First-principles data

r²SCAN predicts that HfTi3CN2 [P1] (-2.4% uniaxial strain along [100]) has a calculated electronic band gap of 0.00 eV. evGW@r2SCAN predicts that ZnSnAsP [I212121] has a calculated electronic band gap of 1.18 eV.